Formula	System	Method	Remark	ΔBE(B 1s) vs. gas-phase BCl3 (reference B bonded to 3 Cl) [eV]
Ge(100)-(2×1), with one OH and one H on each dimer, and every OH on the same side of the row	B atom (in BCl2; bonded to 2 Cl, and to O of the surface) of reacted BCl3 (split into BCl2HO (with OH from the slab, with no bond to the surface) and Cl (on Ge)), coverage 0.78 per nm²	HSE06 ΔSCF on r2SCAN+rVV10 geometries	not checked against measurements; other products may be lower; less sure, as electrons probably drifted into a level that the hole pulls down	-2.53